DFT results

HISS run on tetragonal K3MnCl5 (I4/mcm) finished: computed electronic band gap = 6.06 eV